- Mg4IrPdGe2 (space group P-6m2, no. 187): PBEsol minimum optical phonon frequency ω_min at the Γ point (imaginary modes negative) 76.23 cm⁻¹, phonon-induced electrical resistivity parallel to the basal plane at 300 K 7.176 micro-ohm cm, EPC constant λ 0.192, electronic mean free path at T = 300 K 19.81 nm
- ordered Hf0.2Zr0.8 (space group Immm, no. 71), biaxially strained by +1% in the (010) plane: HSE06 minimum optical phonon frequency ω_min at the Γ point (imaginary modes negative) 61.95 cm⁻¹
- Ba4SeTe3 (space group Cmmm): SevenNet-0 (machine-learned potential) minimum optical phonon frequency ω_min at the Γ point (imaginary modes negative) -68.80 cm⁻¹
- SrLi2Te2 (space group I4/mmm, no. 139): PBEsol minimum optical phonon frequency ω_min at the Γ point (imaginary modes negative) 65.46 cm⁻¹, average κL at 300 K 1.412 W/(m K), κ_lat ⊥ c at 300 K 1.607 W/(m K), lattice thermal conductivity in the c direction at 300 K 1.024 W/(m K), directionally averaged lattice thermal conductivity at 300 K without isotope scattering 1.474 W/(m K)
- ZnMoN2 (space group P63mc), +1% biaxial strain in the (10-10) plane: r2SCAN minimum optical phonon frequency ω_min at the Γ point (imaginary modes negative) 61.07 cm⁻¹
- ordered Na0.5K0.5H (space group R3m, no. 160): vdW-DF minimum optical phonon frequency ω_min at the Γ point (imaginary modes negative) 83.42 cm⁻¹
- BaPbNb2O6 (space group Fm-3m, no. 225), pressure: 7.5 GPa: AM05 minimum optical phonon frequency ω_min at the Γ point (imaginary modes negative) 62.56 cm⁻¹
- SrCaZn (space group P4/nmm, no. 129): r2SCAN minimum optical phonon frequency ω_min at the Γ point (imaginary modes negative) 61.71 cm⁻¹
- MnGaSi (space group I4/mmm, no. 139): SevenNet-0 (machine-learned potential) minimum optical phonon frequency ω_min at the Γ point (imaginary modes negative) 66.50 cm⁻¹
- Ba2TcH7 (space group Cm, no. 8): PBEsol minimum optical phonon frequency ω_min at the Γ point (imaginary modes negative) 58.70 cm⁻¹
- Pd2B (space group Pnnm, no. 58), +1% [001] uniaxial strain: PBEsol minimum optical phonon frequency ω_min at the Γ point (imaginary modes negative) 99.61 cm⁻¹
- CdInPSe (space group R3m): PBEsol minimum optical phonon frequency ω_min at the Γ point (imaginary modes negative) 41.49 cm⁻¹